Relaxed structures from a DFT study of interstitial Cu at the Ga core of the 30° Shockley partial in GaSb (F-43m)

They can include metastable forms and reference structures, such as a clean host or a free molecule. Learned potentials proposed many of the starting structures, and made any amorphous part.

The defect in the perfect supercell (CuGa288Sb288), relaxed in r2SCAN:
577
Lattice="22.5373 -21.2484 0 22.5373 21.2484 0 0 0 17.3492" pbc="T T T"
Ga 25.04 -17.708 -0.001
Ga 27.542 -14.168 -0.001
Ga 30.044 -10.623 0.004
Sb 15.024 -7.967 -0.002
Sb 30.037 -7.969 -0.001
Ga 10.017 -7.083 -0.001
Ga 17.527 -7.081 -0.001
Sb 10.018 -4.428 -0.001
Sb 17.528 -4.426 -0.002
Sb 40.071 -4.42 0.001
Ga 5.012 -3.541 -0.001
Ga 12.521 -3.542 -0.001
Ga 20.031 -3.54 -0.001
Ga 27.538 -3.536 0
Ga 35.055 -3.533 0.003
Sb 5.01 -0.885 -0.002
Sb 12.521 -0.887 -0.001
Ga 0.002 0.002 -0.001
Ga 7.513 -0.002 -0.001
Ga 15.026 -0.007 0.002
Ga 22.536 0.001 -0.001
Ga 30.046 0.004 -0.001
Ga 37.562 0.007 0
Sb 15.029 2.648 0.006
Sb 7.511 2.654 -0.001
Sb 22.538 2.657 -0.002
Ga 10.014 3.536 0
Ga 17.531 3.538 0
Ga 25.042 3.543 -0.001
Ga 40.067 3.545 -0.002
Sb 10.012 6.195 0.002
Sb 17.537 6.195 0.005
Sb 25.044 6.198 -0.001
Ga 12.514 7.072 0.012
Ga 20.041 7.079 0.003
Ga 27.547 7.084 -0.001
Sb 12.522 9.733 0.008
Sb 20.04 9.735 0.006
Ga 15.025 10.627 0
Ga 22.544 10.624 0.001
Sb 15.033 13.285 0.006
Sb 22.549 13.28 0.006
Sb 30.051 13.28 -0.001
Ga 17.54 14.176 0.013
Ga 25.051 14.168 0.002
Sb 25.045 16.823 -0.001
Ga 20.041 17.713 0
Ga 32.528 -7.064 0.092
Ga 21.285 -17.705 2.167
Sb 21.284 -15.05 2.166
Sb 28.793 -15.054 2.168
Ga 16.277 -14.163 2.166
Ga 23.787 -14.165 2.167
Sb 16.276 -11.508 2.166
Sb 23.785 -11.509 2.165
Sb 31.294 -11.514 2.168
Ga 11.269 -10.623 2.167
Ga 18.779 -10.623 2.166
Ga 26.288 -10.623 2.165
Sb 11.269 -7.968 2.167
Sb 18.779 -7.967 2.166
Sb 26.286 -7.968 2.166
Sb 33.822 -7.978 2.202
Ga 13.772 -7.082 2.168
Ga 21.281 -7.081 2.166
Ga 28.786 -7.078 2.171
Ga 36.318 -7.07 2.176
Sb 6.262 -4.427 2.167
Sb 13.773 -4.427 2.167
Sb 21.282 -4.426 2.166
Sb 28.792 -4.423 2.166
Sb 36.312 -4.418 2.166
Ga 8.765 -3.542 2.168
Ga 16.276 -3.543 2.169
Ga 23.785 -3.539 2.166
Ga 31.293 -3.533 2.171
Ga 38.817 -3.533 2.17
Sb 1.253 -0.885 2.167
Sb 8.765 -0.887 2.167
Sb 16.278 -0.888 2.169
Sb 23.788 -0.884 2.166
Sb 31.299 -0.88 2.167
Sb 38.816 -0.88 2.167
Ga 3.757 -0.001 2.168
Ga 11.268 -0.002 2.168
Ga 18.78 0 2.168
Ga 26.29 0.003 2.168
Ga 33.803 0.007 2.166
Ga 41.32 0.004 2.168
Sb 3.755 2.655 2.167
Sb 11.268 2.654 2.168
Sb 18.783 2.656 2.168
Sb 26.294 2.658 2.167
Sb 33.805 2.661 2.165
Sb 41.318 2.659 2.166
Ga 6.258 3.538 2.168
Ga 13.771 3.537 2.17
Ga 21.287 3.54 2.169
Ga 28.797 3.544 2.167
Ga 36.309 3.546 2.167
Sb 13.774 6.194 2.176
Sb 21.29 6.195 2.17
Sb 28.799 6.199 2.166
Sb 36.31 6.201 2.166
Ga 8.757 7.078 2.172
Ga 16.276 7.082 2.169
Ga 23.794 7.082 2.169
Ga 31.302 7.085 2.166
Sb 16.279 9.739 2.167
Sb 23.793 9.737 2.168
Sb 31.302 9.739 2.166
Ga 11.258 10.616 2.176
Ga 18.784 10.626 2.17
Ga 26.297 10.624 2.168
Sb 18.786 13.281 2.178
Sb 26.298 13.279 2.169
Ga 21.291 14.169 2.171
Ga 28.801 14.166 2.168
Sb 21.288 16.824 2.168
Ga 23.793 17.709 2.168
Sb 22.537 -18.592 4.335
Ga 25.04 -17.707 4.336
Sb 25.038 -15.052 4.335
Sb 17.528 -15.049 4.335
Ga 20.031 -14.164 4.335
Ga 27.54 -14.166 4.336
Sb 12.521 -11.509 4.335
Sb 20.03 -11.509 4.334
Sb 27.538 -11.511 4.333
Ga 15.024 -10.623 4.335
Ga 22.532 -10.623 4.335
Ga 30.038 -10.622 4.334
Sb 15.024 -7.968 4.335
Sb 22.532 -7.967 4.335
Sb 30.042 -7.967 4.335
Ga 10.017 -7.083 4.337
Ga 17.527 -7.083 4.336
Ga 25.033 -7.08 4.335
Sb 10.017 -4.428 4.336
Sb 17.528 -4.428 4.336
Sb 25.037 -4.425 4.334
Sb 32.551 -4.422 4.335
Sb 40.069 -4.423 4.336
Ga 5.01 -3.542 4.336
Ga 12.52 -3.543 4.337
Ga 20.03 -3.54 4.336
Ga 27.538 -3.537 4.336
Ga 35.053 -3.533 4.334
Sb 5.008 -0.887 4.336
Sb 12.521 -0.887 4.336
Sb 20.032 -0.884 4.335
Sb 27.543 -0.883 4.335
Sb 35.056 -0.879 4.333
Sb 42.572 -0.883 4.335
Ga 0.002 0.002 4.336
Ga 7.512 -0.003 4.337
Ga 15.024 -0.003 4.337
Ga 22.535 0.001 4.336
Ga 30.045 0.004 4.337
Ga 37.561 0.005 4.335
Sb 7.511 2.653 4.336
Sb 15.025 2.654 4.337
Sb 22.538 2.656 4.337
Sb 30.049 2.659 4.335
Sb 37.561 2.659 4.334
Ga 10.014 3.536 4.337
Ga 17.528 3.541 4.336
Ga 25.041 3.542 4.337
Ga 32.552 3.545 4.335
Ga 40.065 3.544 4.335
Sb 10.014 6.193 4.336
Sb 17.53 6.198 4.336
Sb 25.044 6.197 4.337
Sb 32.554 6.199 4.334
Ga 12.517 7.077 4.343
Ga 20.035 7.082 4.336
Ga 27.547 7.083 4.336
Ga 35.058 7.085 4.335
Sb 12.521 9.733 4.336
Sb 20.035 9.738 4.337
Sb 27.547 9.738 4.336
Ga 15.021 10.628 4.334
Ga 22.54 10.624 4.336
Ga 30.051 10.624 4.336
Sb 15.031 13.282 4.337
Sb 22.54 13.28 4.338
Sb 30.052 13.279 4.336
Ga 17.534 14.172 4.345
Ga 25.044 14.166 4.337
Sb 25.043 16.821 4.336
Ga 20.036 17.711 4.337
Ga 32.542 -7.075 4.351
Ga 21.284 -17.705 6.504
Sb 21.283 -15.05 6.503
Sb 28.793 -15.054 6.503
Ga 16.276 -14.164 6.504
Ga 23.786 -14.165 6.504
Sb 16.276 -11.509 6.503
Sb 23.783 -11.509 6.502
Sb 31.294 -11.512 6.498
Ga 11.269 -10.625 6.505
Ga 18.778 -10.623 6.504
Ga 26.284 -10.622 6.501
Ga 33.793 -10.623 6.494
Sb 11.269 -7.97 6.504
Sb 18.778 -7.968 6.504
Sb 26.286 -7.967 6.502
Sb 33.803 -7.968 6.507
Ga 13.772 -7.084 6.505
Ga 21.28 -7.081 6.504
Ga 28.787 -7.078 6.502
Ga 36.303 -7.073 6.495
Sb 6.261 -4.428 6.504
Sb 13.773 -4.428 6.504
Sb 21.282 -4.426 6.503
Sb 28.792 -4.424 6.502
Sb 36.309 -4.42 6.498
Ga 8.765 -3.544 6.505
Ga 16.276 -3.543 6.505
Ga 23.784 -3.539 6.503
Ga 31.294 -3.536 6.503
Ga 38.814 -3.534 6.502
Sb 1.252 -0.885 6.504
Sb 8.764 -0.888 6.505
Sb 16.277 -0.887 6.504
Sb 23.787 -0.884 6.503
Sb 31.299 -0.882 6.503
Sb 38.815 -0.881 6.503
Ga 3.756 -0.001 6.505
Ga 11.268 -0.005 6.505
Ga 18.779 0.001 6.504
Ga 26.289 0.004 6.504
Ga 33.802 0.005 6.502
Ga 41.319 0.004 6.503
Sb 3.754 2.655 6.504
Sb 11.268 2.651 6.504
Sb 18.781 2.657 6.504
Sb 26.293 2.658 6.505
Sb 33.805 2.659 6.502
Sb 41.318 2.659 6.503
Ga 6.257 3.538 6.504
Ga 13.771 3.535 6.506
Ga 21.285 3.541 6.505
Ga 28.796 3.543 6.505
Ga 36.309 3.543 6.504
Sb 13.774 6.192 6.507
Sb 21.287 6.197 6.504
Sb 28.798 6.198 6.504
Sb 36.31 6.198 6.503
Ga 8.757 7.08 6.502
Ga 16.276 7.081 6.504
Ga 23.791 7.082 6.505
Ga 31.302 7.083 6.504
Sb 16.279 9.738 6.497
Sb 23.791 9.738 6.504
Sb 31.302 9.738 6.504
Ga 18.784 10.626 6.504
Ga 26.295 10.624 6.505
Sb 18.787 13.281 6.509
Sb 26.295 13.279 6.504
Ga 21.291 14.169 6.507
Ga 28.799 14.165 6.505
Sb 21.288 16.823 6.504
Ga 23.792 17.708 6.505
Sb 22.536 -18.591 8.672
Ga 25.04 -17.707 8.673
Sb 25.039 -15.052 8.672
Sb 17.529 -15.049 8.672
Ga 20.032 -14.164 8.673
Ga 27.541 -14.167 8.671
Sb 12.521 -11.511 8.673
Sb 20.03 -11.509 8.672
Sb 27.536 -11.511 8.668
Ga 15.024 -10.624 8.673
Ga 22.532 -10.622 8.672
Ga 30.035 -10.622 8.66
Sb 15.024 -7.969 8.673
Sb 22.532 -7.967 8.671
Sb 30.041 -7.967 8.668
Ga 10.018 -7.085 8.674
Ga 17.527 -7.083 8.674
Ga 25.033 -7.08 8.67
Ga 32.541 -7.077 8.667
Sb 10.017 -4.429 8.673
Sb 17.528 -4.428 8.673
Sb 25.035 -4.425 8.67
Sb 32.55 -4.423 8.669
Sb 40.069 -4.421 8.669
Ga 5.011 -3.542 8.674
Ga 12.521 -3.545 8.674
Ga 20.03 -3.54 8.673
Ga 27.536 -3.536 8.669
Ga 35.051 -3.532 8.662
Sb 5.008 -0.886 8.673
Sb 12.521 -0.889 8.673
Sb 20.032 -0.885 8.672
Sb 27.542 -0.882 8.671
Sb 35.057 -0.879 8.668
Sb 42.571 -0.882 8.671
Ga 0.001 0.002 8.673
Ga 7.512 -0.004 8.674
Ga 15.024 -0.006 8.674
Ga 22.535 0.001 8.673
Ga 30.044 0.004 8.671
Ga 37.562 0.004 8.672
Sb 7.51 2.652 8.672
Sb 15.025 2.651 8.673
Sb 22.537 2.657 8.673
Sb 30.049 2.658 8.672
Sb 37.562 2.658 8.671
Ga 10.013 3.533 8.673
Ga 17.528 3.54 8.674
Ga 25.04 3.543 8.674
Ga 32.552 3.543 8.672
Ga 40.066 3.545 8.672
Sb 10.012 6.19 8.668
Sb 17.531 6.197 8.671
Sb 25.042 6.198 8.673
Sb 32.554 6.197 8.672
Ga 12.513 7.075 8.672
Ga 20.035 7.081 8.673
Ga 27.546 7.083 8.674
Ga 35.058 7.083 8.673
Sb 12.516 9.733 8.655
Sb 20.036 9.737 8.671
Sb 27.547 9.738 8.673
Ga 15.012 10.633 8.652
Ga 22.541 10.625 8.674
Ga 30.051 10.623 8.673
Sb 15.029 13.286 8.655
Sb 22.543 13.28 8.673
Sb 30.051 13.278 8.673
Ga 17.533 14.175 8.672
Ga 25.047 14.168 8.675
Sb 25.044 16.823 8.673
Ga 20.037 17.712 8.673
Ga 21.285 -17.704 10.841
Sb 28.794 -15.054 10.84
Sb 21.285 -15.049 10.841
Ga 16.277 -14.164 10.841
Ga 23.788 -14.164 10.841
Sb 16.277 -11.509 10.841
Sb 23.785 -11.509 10.84
Sb 31.287 -11.514 10.826
Ga 11.269 -10.625 10.842
Ga 18.779 -10.623 10.841
Ga 26.286 -10.621 10.837
Ga 33.782 -10.618 10.802
Sb 11.269 -7.97 10.842
Sb 18.779 -7.968 10.842
Sb 26.285 -7.966 10.838
Sb 33.803 -7.966 10.835
Ga 13.772 -7.084 10.842
Ga 21.281 -7.081 10.841
Ga 28.783 -7.075 10.831
Ga 36.296 -7.064 10.803
Sb 6.263 -4.428 10.841
Sb 13.773 -4.429 10.842
Sb 21.282 -4.425 10.841
Sb 28.788 -4.422 10.837
Sb 36.308 -4.413 10.829
Ga 8.766 -3.544 10.842
Ga 16.276 -3.544 10.842
Ga 23.784 -3.539 10.84
Ga 31.288 -3.532 10.831
Ga 38.816 -3.536 10.836
Sb 1.253 -0.883 10.841
Sb 8.764 -0.888 10.842
Sb 16.277 -0.888 10.841
Sb 23.787 -0.884 10.841
Sb 31.298 -0.88 10.838
Sb 38.815 -0.882 10.841
Ga 3.757 0 10.842
Ga 11.268 -0.006 10.842
Ga 18.78 -0.001 10.842
Ga 26.29 0.003 10.841
Ga 33.802 0.004 10.837
Ga 41.32 0.005 10.84
Sb 3.754 2.656 10.841
Sb 11.266 2.651 10.841
Sb 18.781 2.656 10.841
Sb 26.293 2.658 10.841
Sb 33.806 2.658 10.839
Sb 41.318 2.659 10.84
Ga 6.258 3.538 10.841
Ga 13.77 3.529 10.842
Ga 21.285 3.541 10.842
Ga 28.796 3.543 10.842
Ga 36.309 3.543 10.84
Sb 13.776 6.188 10.836
Sb 21.288 6.197 10.841
Sb 28.798 6.198 10.841
Sb 36.311 6.198 10.84
Ga 8.76 7.078 10.833
Ga 16.278 7.074 10.844
Ga 23.791 7.084 10.843
Ga 31.302 7.082 10.841
Sb 16.281 9.737 10.81
Sb 23.792 9.739 10.841
Sb 31.303 9.737 10.841
Ga 18.791 10.627 10.843
Ga 26.296 10.625 10.842
Sb 18.791 13.281 10.837
Sb 26.298 13.28 10.842
Ga 21.297 14.172 10.843
Ga 28.802 14.166 10.842
Sb 21.29 16.826 10.84
Ga 23.795 17.711 10.842
Sb 22.537 -18.589 13.009
Ga 25.041 -17.706 13.011
Sb 17.529 -15.049 13.009
Sb 25.041 -15.05 13.009
Ga 20.033 -14.163 13.01
Ga 27.544 -14.166 13.009
Sb 12.521 -11.51 13.01
Sb 20.032 -11.508 13.009
Sb 27.538 -11.509 13.006
Ga 15.024 -10.624 13.01
Ga 22.535 -10.622 13.01
Ga 30.035 -10.612 12.986
Sb 15.024 -7.968 13.01
Sb 22.534 -7.967 13.009
Sb 30.034 -7.96 13.001
Ga 10.018 -7.084 13.011
Ga 17.527 -7.082 13.011
Ga 25.036 -7.079 13.01
Ga 32.529 -7.062 12.979
Sb 10.018 -4.428 13.011
Sb 17.528 -4.427 13.01
Sb 25.036 -4.425 13.009
Sb 32.541 -4.411 13.002
Sb 40.073 -4.415 13.008
Ga 5.012 -3.542 13.011
Ga 12.521 -3.543 13.011
Ga 20.031 -3.54 13.01
Ga 27.537 -3.536 13.007
Ga 35.042 -3.528 12.989
Sb 5.008 -0.887 13.01
Sb 12.521 -0.888 13.01
Sb 20.032 -0.884 13.01
Sb 27.543 -0.882 13.009
Sb 35.056 -0.876 13.007
Sb 42.572 -0.878 13.009
Ga 0.003 0.004 13.011
Ga 7.512 -0.004 13.011
Ga 15.025 -0.005 13.011
Ga 22.536 0.001 13.01
Ga 30.046 0.003 13.01
Ga 37.562 0.004 13.009
Sb 7.508 2.652 13.01
Sb 15.026 2.652 13.011
Sb 22.538 2.657 13.01
Sb 30.049 2.657 13.01
Sb 37.562 2.659 13.009
Ga 10.011 3.531 13.011
Ga 17.529 3.537 13.011
Ga 25.041 3.543 13.011
Ga 32.553 3.543 13.009
Ga 40.066 3.545 13.01
Sb 10.006 6.19 13.008
Sb 17.534 6.195 13.009
Sb 25.043 6.198 13.01
Sb 32.555 6.197 13.009
Ga 12.533 6.989 13.04
Ga 20.039 7.081 13.011
Ga 27.547 7.084 13.011
Ga 35.058 7.083 13.009
Sb 12.494 9.678 12.958
Sb 20.039 9.737 13.01
Sb 27.547 9.739 13.01
Ga 15.067 10.596 12.991
Ga 22.544 10.627 13.011
Ga 30.051 10.624 13.01
Sb 15.073 13.327 12.961
Sb 22.544 13.282 13.011
Sb 30.052 13.279 13.01
Ga 17.62 14.183 13.041
Ga 25.049 14.168 13.011
Sb 25.045 16.823 13.01
Ga 20.044 17.716 13.01
Cu 13.181 11.931 14.157
Ga 21.285 -17.704 15.179
Sb 28.795 -15.052 15.179
Sb 21.285 -15.049 15.178
Ga 16.277 -14.163 15.178
Ga 23.789 -14.164 15.179
Sb 16.277 -11.508 15.178
Sb 23.788 -11.508 15.178
Sb 31.27 -11.51 15.162
Ga 33.768 -10.653 15.203
Ga 11.269 -10.623 15.178
Ga 18.78 -10.623 15.178
Ga 26.29 -10.621 15.178
Sb 11.269 -7.968 15.179
Sb 18.78 -7.967 15.179
Sb 26.29 -7.966 15.178
Sb 33.74 -7.92 15.196
Ga 13.772 -7.082 15.179
Ga 21.282 -7.08 15.179
Ga 28.79 -7.073 15.177
Ga 36.322 -7.029 15.206
Sb 6.263 -4.427 15.179
Sb 13.773 -4.427 15.179
Sb 21.283 -4.425 15.178
Sb 28.789 -4.421 15.178
Sb 36.305 -4.391 15.163
Ga 8.766 -3.543 15.18
Ga 16.276 -3.542 15.179
Ga 23.785 -3.538 15.178
Ga 31.289 -3.535 15.178
Ga 38.825 -3.533 15.181
Sb 1.254 -0.884 15.179
Sb 8.765 -0.887 15.179
Sb 16.277 -0.886 15.179
Sb 23.788 -0.883 15.178
Sb 31.3 -0.881 15.179
Sb 38.814 -0.879 15.179
Ga 3.758 0 15.18
Ga 11.268 -0.004 15.18
Ga 18.78 0 15.179
Ga 26.291 0.003 15.179
Ga 33.803 0.005 15.179
Ga 41.32 0.005 15.179
Sb 3.755 2.655 15.179
Sb 11.267 2.653 15.18
Sb 18.783 2.656 15.179
Sb 26.294 2.658 15.178
Sb 33.806 2.659 15.177
Sb 41.318 2.66 15.178
Ga 6.258 3.539 15.18
Ga 13.775 3.52 15.187
Ga 21.286 3.541 15.18
Ga 28.797 3.544 15.179
Ga 36.31 3.545 15.178
Sb 13.792 6.178 15.211
Sb 21.289 6.197 15.18
Sb 28.799 6.198 15.178
Sb 36.311 6.199 15.178
Ga 8.762 7.077 15.182
Ga 16.291 7.074 15.183
Ga 23.793 7.084 15.18
Ga 31.302 7.084 15.178
Sb 16.287 9.734 15.186
Sb 23.792 9.739 15.18
Sb 31.303 9.739 15.178
Ga 18.797 10.616 15.184
Ga 26.297 10.626 15.18
Sb 18.81 13.271 15.212
Sb 26.297 13.281 15.18
Ga 21.31 14.173 15.187
Ga 28.801 14.166 15.179
Sb 21.291 16.826 15.179
Ga 23.796 17.71 15.18
Sb 22.536 -18.591 17.347
Sb 25.039 -15.052 17.347
Sb 17.529 -15.048 17.346
Ga 20.033 -14.163 17.347
Sb 12.521 -11.508 17.347
Sb 20.032 -11.508 17.346
Sb 27.542 -11.512 17.345
Ga 15.024 -10.622 17.347
Ga 22.534 -10.622 17.347
Sb 22.534 -7.967 17.346
Ga 25.036 -7.08 17.347
Sb 25.037 -4.425 17.346
Sb 32.551 -4.414 17.347
Sb 20.033 -0.884 17.347
Sb 27.543 -0.882 17.347
Sb 35.058 -0.879 17.346
Sb 42.572 -0.882 17.347
Sb 30.05 2.659 17.347
Sb 37.562 2.661 17.347
Ga 32.553 3.546 17.346
Sb 32.554 6.2 17.346
Ga 35.058 7.086 17.347
Sb 27.547 9.739 17.347
Ga 30.051 10.625 17.347
